Relaxed structures from a DFT study of interstitial C at the 30° Shockley partial in C (Fd-3m)

They can include metastable forms and reference structures, such as a clean host or a free molecule. Learned potentials proposed many of the starting structures, and made any amorphous part.

The defect in the dipole's cell (C577), relaxed in r2SCAN:
577
Lattice="13.4648 -12.3769 0.6472 12.7765 12.3769 -0.4994 0 0 10.0687" pbc="T T T"
C 7.861 4.35 -0.155
C 7.865 5.906 -0.166
C 10.814 3.853 -0.055
C 15.179 3.864 -0.053
C 16.619 4.387 -0.088
C 16.61 5.917 -0.091
C 9.337 6.425 -0.094
C 18.055 6.435 -0.134
C 9.36 7.976 -0.063
C 9.401 1.783 -0.025
C 13.772 1.804 0
C 10.847 2.311 -0.02
C 12.267 4.369 -0.044
C 12.259 5.91 -0.047
C 13.713 6.424 -0.046
C 13.724 7.963 -0.026
C 10.839 8.487 -0.016
C 15.173 8.473 -0.039
C 15.198 10.012 0.001
C 8.115 -0.291 0.131
C 9.506 0.239 0.072
C 10.912 10.034 0.056
C 12.359 10.548 0.063
C 8.14 -1.852 0.203
C 18.397 -4.367 0.311
C 6.735 -3.939 0.309
C 6.734 -2.453 0.301
C 5.28 -4.426 0.372
C 19.923 -3.912 0.428
C 20.118 -2.4 0.408
C 3.854 -1.858 0.472
C 3.886 -0.28 0.565
C 2.506 0.252 0.631
C 21.537 -1.809 0.735
C 2.629 1.817 0.747
C 25.891 -0.258 0.781
C 24.474 0.276 0.821
C 4.129 2.317 0.807
C 21.545 -0.223 0.907
C 4.16 3.862 0.865
C 21.672 2.397 0.994
C 21.682 3.918 1.007
C 5.644 4.354 0.98
C 20.239 1.9 1.096
C 8.609 3.839 1.144
C 18.788 4.413 1.098
C 18.782 5.933 1.099
C 7.138 6.418 1.067
C 6.026 -0.436 1.202
C 18.925 -0.232 1.235
C 7.182 1.744 1.155
C 15.948 1.814 1.228
C 8.639 2.293 1.188
C 13.034 2.316 1.25
C 17.377 2.341 1.175
C 13.002 3.857 1.222
C 17.352 3.879 1.154
C 10.073 4.364 1.185
C 14.449 4.373 1.209
C 10.068 5.91 1.182
C 14.438 5.911 1.205
C 11.532 6.424 1.212
C 15.885 6.425 1.183
C 11.549 7.967 1.239
C 15.891 7.957 1.197
C 14.573 -0.253 1.314
C 11.655 0.254 1.325
C 16.006 0.271 1.278
C 11.591 1.797 1.261
C 13.01 8.481 1.25
C 13.054 10.025 1.301
C 14.503 10.539 1.294
C 11.755 -10.534 1.395
C 13.209 -10.023 1.393
C 13.24 -8.48 1.431
C 14.702 -7.972 1.447
C 11.785 -4.372 1.445
C 13.229 -3.857 1.433
C 13.193 -2.315 1.397
C 17.624 -2.309 1.426
C 10.284 -1.813 1.412
C 14.633 -1.798 1.383
C 19.116 -1.775 1.413
C 10.225 -0.27 1.355
C 7.346 0.203 1.35
C 20.235 0.42 1.443
C 10.35 -7.954 1.47
C 10.352 -6.423 1.478
C 14.711 -6.428 1.461
C 11.798 -5.91 1.457
C 16.176 -5.918 1.491
C 16.168 -4.37 1.474
C 8.884 -3.88 1.492
C 17.639 -3.852 1.51
C 8.859 -2.343 1.46
C 6.009 -1.908 1.55
C 19.123 -6.461 1.624
C 7.455 -5.933 1.555
C 7.449 -4.414 1.552
C 20.626 -4.415 1.718
C 4.558 -3.914 1.657
C 4.574 -2.391 1.674
C 22.112 -3.889 1.843
C 4.738 0.214 1.797
C 22.195 -2.336 1.947
C 1.788 -0.269 1.875
C 0.371 0.262 1.914
C 23.664 -1.823 1.977
C 23.756 -0.25 2.068
C 22.373 0.283 2.126
C 4.864 1.765 2.061
C 22.395 1.861 2.203
C 6.385 2.246 2.305
C 19.508 2.446 2.341
C 6.385 3.819 2.29
C 19.504 3.936 2.34
C 20.958 4.427 2.286
C 18.102 1.841 2.424
C 7.862 4.346 2.367
C 16.623 4.383 2.427
C 7.863 5.903 2.357
C 16.612 5.916 2.424
C 9.335 6.423 2.43
C 18.057 6.434 2.382
C 18.132 0.271 2.477
C 9.392 1.782 2.495
C 13.776 1.803 2.515
C 10.844 2.309 2.499
C 15.213 2.323 2.488
C 10.811 3.852 2.464
C 15.182 3.863 2.462
C 12.266 4.369 2.474
C 12.258 5.91 2.472
C 13.713 6.424 2.473
C 9.355 7.974 2.461
C 13.724 7.965 2.494
C 10.828 8.486 2.506
C 15.177 8.476 2.479
C 15.211 10.017 2.518
C 13.915 -10.547 2.639
C 12.454 -1.802 2.643
C 16.85 -1.79 2.65
C 12.401 -0.258 2.589
C 16.735 -0.245 2.552
C 9.466 0.241 2.603
C 13.834 0.26 2.564
C 10.879 10.033 2.571
C 12.341 10.547 2.582
C 11.052 -10.009 2.679
C 15.386 -10.034 2.66
C 11.071 -8.471 2.71
C 15.423 -8.491 2.707
C 12.521 -7.963 2.7
C 12.526 -6.423 2.711
C 9.626 -5.915 2.748
C 13.98 -5.912 2.713
C 9.615 -4.384 2.737
C 13.968 -4.371 2.699
C 11.053 -3.862 2.704
C 15.424 -3.857 2.707
C 11.021 -2.323 2.67
C 15.391 -2.315 2.656
C 8.117 -1.834 2.724
C 8.023 -0.3 2.659
C 16.898 -7.989 2.755
C 8.182 -6.434 2.79
C 16.91 -6.437 2.77
C 18.383 -5.928 2.838
C 18.385 -4.365 2.816
C 6.716 -3.897 2.83
C 6.701 -2.352 2.822
C 19.884 -2.276 2.848
C 5.278 -4.418 2.89
C 19.87 -3.847 2.895
C 3.888 -1.857 2.988
C 3.991 -0.3 3.069
C 2.553 0.247 3.131
C 21.425 -1.783 3.154
C 20.272 0.424 3.157
C 25.875 -0.259 3.31
C 21.588 -0.224 3.338
C 24.456 0.272 3.349
C 2.64 1.812 3.258
C 4.134 2.309 3.319
C 4.162 3.859 3.378
C 20.257 1.9 3.522
C 21.678 2.398 3.489
C 21.685 3.918 3.516
C 5.643 4.354 3.495
C 18.788 4.414 3.623
C 18.782 5.934 3.622
C 7.121 6.44 3.571
C 18.966 -0.21 3.716
C 7.159 1.737 3.683
C 15.947 1.813 3.746
C 8.631 2.287 3.708
C 17.376 2.34 3.694
C 8.604 3.836 3.663
C 13.002 3.857 3.737
C 17.351 3.88 3.674
C 10.069 4.363 3.705
C 14.448 4.374 3.724
C 10.062 5.912 3.703
C 14.438 5.91 3.721
C 11.527 6.425 3.731
C 15.884 6.425 3.698
C 15.889 7.955 3.715
C 14.571 -0.254 3.834
C 11.657 0.254 3.833
C 16.002 0.267 3.8
C 11.592 1.797 3.775
C 13.034 2.316 3.764
C 11.539 7.97 3.758
C 13.004 8.482 3.768
C 13.042 10.025 3.815
C 14.499 10.539 3.807
C 11.748 -10.537 3.915
C 13.206 -10.024 3.913
C 13.237 -8.481 3.949
C 13.229 -3.857 3.947
C 13.194 -2.316 3.909
C 10.285 -1.813 3.922
C 14.636 -1.799 3.893
C 10.231 -0.269 3.861
C 7.269 0.202 3.935
C 10.351 -7.954 3.985
C 14.7 -7.972 3.964
C 10.353 -6.423 3.994
C 14.71 -6.428 3.978
C 11.798 -5.91 3.973
C 16.174 -5.918 4.007
C 11.785 -4.373 3.961
C 16.164 -4.369 3.989
C 8.885 -3.88 4.002
C 17.631 -3.847 4.025
C 8.86 -2.343 3.971
C 17.603 -2.295 3.957
C 19.079 -1.745 3.971
C 19.116 -6.456 4.137
C 7.455 -5.933 4.064
C 7.45 -4.414 4.059
C 20.594 -4.368 4.214
C 4.554 -3.917 4.179
C 4.564 -2.398 4.21
C 5.984 -1.904 4.16
C 22.076 -3.866 4.352
C 22.109 -2.314 4.436
C 1.797 -0.27 4.38
C 4.658 0.22 4.38
C 0.377 0.261 4.42
C 23.605 -1.812 4.484
C 5.969 -0.432 4.525
C 23.693 -0.246 4.597
C 4.842 1.774 4.59
C 22.251 0.301 4.651
C 22.354 1.859 4.72
C 6.377 2.257 4.825
C 6.379 3.824 4.807
C 20.961 4.421 4.801
C 18.115 1.84 4.938
C 19.536 2.355 4.855
C 19.521 3.9 4.852
C 7.856 4.353 4.88
C 16.618 4.391 4.94
C 7.851 5.916 4.868
C 16.609 5.919 4.939
C 9.322 6.435 4.946
C 18.055 6.436 4.898
C 18.208 0.304 4.991
C 9.401 1.783 5.009
C 13.771 1.804 5.03
C 10.847 2.311 5.014
C 15.206 2.326 5.001
C 10.812 3.853 4.98
C 15.178 3.865 4.977
C 12.266 4.37 4.99
C 12.257 5.911 4.988
C 13.711 6.424 4.989
C 9.326 7.994 4.98
C 13.721 7.964 5.01
C 10.808 8.493 5.022
C 15.172 8.473 4.996
C 15.197 10.012 5.035
C 12.392 -0.259 5.105
C 16.758 -0.239 5.057
C 9.506 0.238 5.106
C 13.823 0.26 5.078
C 10.842 10.036 5.084
C 12.326 10.55 5.093
C 13.917 -10.548 5.152
C 11.035 -10.016 5.196
C 15.388 -10.036 5.174
C 11.064 -8.474 5.227
C 15.422 -8.493 5.221
C 12.517 -7.965 5.216
C 12.524 -6.425 5.228
C 13.977 -5.914 5.229
C 13.963 -4.371 5.215
C 11.052 -3.862 5.22
C 15.413 -3.857 5.221
C 11.018 -2.322 5.186
C 15.374 -2.311 5.168
C 8.14 -1.852 5.237
C 12.451 -1.802 5.157
C 16.819 -1.786 5.161
C 8.115 -0.291 5.165
C 16.896 -7.992 5.27
C 8.18 -6.432 5.306
C 16.905 -6.44 5.286
C 9.625 -5.915 5.265
C 9.612 -4.383 5.254
C 18.366 -4.364 5.329
C 6.736 -3.939 5.343
C 6.735 -2.453 5.335
C 18.374 -5.93 5.353
C 5.28 -4.426 5.405
C 19.841 -3.83 5.405
C 19.836 -2.245 5.352
C 3.853 -1.858 5.506
C 3.885 -0.28 5.599
C 21.355 -1.757 5.698
C 2.505 0.252 5.665
C 25.878 -0.26 5.814
C 2.627 1.815 5.781
C 4.127 2.315 5.84
C 21.505 -0.208 5.928
C 24.459 0.27 5.853
C 4.155 3.859 5.898
C 21.667 2.399 6.023
C 21.681 3.92 6.037
C 5.638 4.353 6.012
C 20.228 1.918 6.13
C 18.785 4.421 6.129
C 18.781 5.937 6.131
C 7.108 6.44 6.085
C 6.026 -0.436 6.236
C 7.181 1.745 6.189
C 8.638 2.294 6.221
C 17.363 2.368 6.197
C 8.607 3.841 6.176
C 17.345 3.893 6.18
C 10.069 4.366 6.218
C 14.448 4.374 6.241
C 10.061 5.916 6.215
C 14.438 5.911 6.238
C 11.526 6.428 6.244
C 15.885 6.426 6.215
C 15.891 7.957 6.23
C 14.562 -0.249 6.34
C 18.876 -0.18 6.292
C 15.987 0.279 6.302
C 11.591 1.797 6.294
C 15.938 1.823 6.254
C 13.033 2.316 6.282
C 13.002 3.857 6.254
C 11.539 7.973 6.27
C 13.003 8.483 6.28
C 13.041 10.027 6.327
C 14.497 10.54 6.322
C 11.748 -10.537 6.427
C 13.205 -10.025 6.426
C 13.188 -2.315 6.424
C 10.285 -1.813 6.445
C 14.622 -1.795 6.406
C 10.224 -0.27 6.388
C 7.346 0.203 6.384
C 11.654 0.254 6.358
C 13.236 -8.483 6.465
C 10.349 -7.953 6.503
C 14.697 -7.976 6.48
C 10.352 -6.422 6.511
C 14.705 -6.432 6.494
C 11.798 -5.91 6.49
C 16.164 -5.925 6.524
C 11.784 -4.373 6.478
C 16.148 -4.375 6.503
C 8.885 -3.879 6.526
C 13.228 -3.857 6.464
C 17.597 -3.861 6.537
C 8.859 -2.343 6.494
C 17.546 -2.297 6.456
C 19.004 -1.75 6.453
C 20.213 0.446 6.488
C 7.455 -5.931 6.588
C 7.45 -4.413 6.586
C 6.009 -1.908 6.584
C 19.105 -6.462 6.654
C 20.559 -4.371 6.729
C 4.558 -3.914 6.69
C 4.574 -2.391 6.708
C 4.738 0.214 6.831
C 22.043 -3.853 6.889
C 1.785 -0.269 6.906
C 0.367 0.262 6.946
C 22.045 -2.302 7.002
C 23.592 -1.807 7.012
C 23.739 -0.244 7.101
C 4.863 1.765 7.095
C 22.365 0.304 7.158
C 22.391 1.872 7.231
C 6.384 2.246 7.339
C 6.383 3.82 7.322
C 20.958 4.432 7.319
C 18.072 1.893 7.439
C 19.497 2.47 7.37
C 19.5 3.95 7.373
C 7.858 4.351 7.393
C 7.857 5.912 7.38
C 18.057 6.436 7.417
C 18.073 0.373 7.473
C 9.392 1.782 7.529
C 13.773 1.805 7.549
C 10.844 2.309 7.532
C 15.208 2.328 7.52
C 10.811 3.852 7.496
C 15.18 3.866 7.496
C 12.266 4.369 7.506
C 16.62 4.389 7.461
C 12.257 5.911 7.503
C 16.611 5.919 7.459
C 9.328 6.432 7.456
C 13.713 6.425 7.504
C 9.343 7.989 7.489
C 13.724 7.965 7.524
C 10.822 8.493 7.531
C 15.177 8.476 7.511
C 15.21 10.017 7.548
C 12.399 -0.257 7.623
C 16.696 -0.215 7.573
C 9.467 0.241 7.637
C 13.829 0.262 7.597
C 10.874 10.04 7.595
C 12.338 10.55 7.603
C 13.911 -10.549 7.672
C 11.05 -10.005 7.71
C 15.382 -10.037 7.693
C 11.07 -8.468 7.743
C 15.417 -8.497 7.741
C 12.519 -7.962 7.734
C 12.525 -6.423 7.746
C 13.977 -5.913 7.748
C 13.963 -4.371 7.735
C 11.054 -3.862 7.738
C 15.412 -3.854 7.741
C 11.021 -2.322 7.704
C 15.357 -2.307 7.685
C 12.453 -1.801 7.676
C 16.778 -1.776 7.672
C 8.023 -0.3 7.693
C 16.887 -7.999 7.789
C 16.892 -6.456 7.806
C 8.183 -6.431 7.823
C 9.627 -5.913 7.782
C 9.615 -4.383 7.772
C 18.32 -4.425 7.849
C 19.484 -2.41 7.766
C 8.118 -1.833 7.759
C 18.348 -5.958 7.873
C 5.278 -4.417 7.924
C 6.716 -3.896 7.864
C 19.731 -3.898 7.903
C 6.701 -2.352 7.857
C 3.888 -1.857 8.02
C 3.99 -0.3 8.102
C 2.552 0.247 8.163
C 20.259 0.454 8.154
C 25.875 -0.257 8.339
C 2.639 1.811 8.292
C 21.493 -1.635 8.438
C 21.615 -0.146 8.406
C 24.458 0.278 8.381
C 4.133 2.308 8.353
C 4.16 3.856 8.413
C 20.247 1.917 8.548
C 21.676 2.407 8.524
C 5.643 4.352 8.53
C 18.863 -0.108 8.629
C 21.685 3.923 8.551
C 7.127 6.431 8.598
C 18.801 -1.574 8.728
C 7.16 1.737 8.716
C 8.631 2.288 8.74
C 17.367 2.356 8.729
C 8.604 3.837 8.694
C 17.347 3.887 8.712
C 10.07 4.363 8.734
C 18.786 4.418 8.66
C 10.065 5.911 8.73
C 18.781 5.936 8.659
C 15.884 6.425 8.734
C 15.889 7.955 8.749
C 15.988 0.277 8.836
C 11.593 1.798 8.81
C 15.94 1.821 8.784
C 13.034 2.317 8.8
C 13.002 3.857 8.772
C 14.448 4.374 8.759
C 14.438 5.91 8.755
C 11.53 6.425 8.76
C 11.547 7.969 8.785
C 13.009 8.481 8.796
C 13.05 10.025 8.842
C 14.503 10.539 8.836
C 11.747 -10.533 8.948
C 13.205 -10.022 8.947
C 13.19 -2.314 8.948
C 14.626 -1.794 8.934
C 10.232 -0.268 8.896
C 14.564 -0.25 8.872
C 11.658 0.254 8.868
C 13.237 -8.481 8.984
C 10.352 -7.951 9.02
C 14.698 -7.973 8.999
C 10.353 -6.421 9.029
C 14.707 -6.429 9.015
C 11.799 -5.909 9.009
C 16.169 -5.921 9.045
C 11.785 -4.372 8.997
C 16.158 -4.368 9.033
C 8.885 -3.88 9.037
C 13.228 -3.856 8.985
C 8.861 -2.343 9.006
C 17.52 -2.274 9
C 10.286 -1.813 8.957
C 7.269 0.202 8.969
C 7.455 -5.932 9.099
C 7.45 -4.414 9.094
C 17.621 -3.849 9.069
C 20.149 -1.927 9.059
C 19.113 -6.463 9.171
C 4.554 -3.917 9.213
C 4.564 -2.398 9.244
C 5.983 -1.904 9.194
C 20.598 -4.394 9.251
C 22.107 -3.859 9.382
C 1.799 -0.27 9.412
C 4.658 0.22 9.415
C 22.267 -2.287 9.539
C 23.686 -1.807 9.541
C 0.381 0.262 9.452
C 5.969 -0.432 9.559
C 23.718 -0.234 9.636
C 4.843 1.774 9.624
C 22.273 0.333 9.701
C 22.361 1.874 9.765
C 6.382 3.823 9.842
C 20.961 4.42 9.837
C 6.378 2.257 9.86
C 19.537 2.35 9.89
C 19.521 3.897 9.889
C 18.202 0.301 10.005
C 18.116 1.836 9.974
C 15.208 2.326 10.041
C 12.394 -0.258 10.143
C 16.756 -0.237 10.096
C 13.825 0.261 10.118
C 13.918 -10.547 10.186
C 11.04 -10.007 10.233
C 15.389 -10.035 10.208
C 11.018 -2.322 10.223
C 15.372 -2.309 10.22
C 12.452 -1.802 10.196
C 16.811 -1.782 10.217
C 11.067 -8.47 10.262
C 15.424 -8.492 10.257
C 12.519 -7.963 10.252
C 16.898 -7.991 10.306
C 8.18 -6.432 10.341
C 12.525 -6.423 10.264
C 16.91 -6.438 10.322
C 9.625 -5.915 10.3
C 13.978 -5.912 10.266
C 9.613 -4.383 10.289
C 13.965 -4.37 10.254
C 11.052 -3.862 10.256
C 15.417 -3.855 10.264
C 18.386 -5.93 10.391
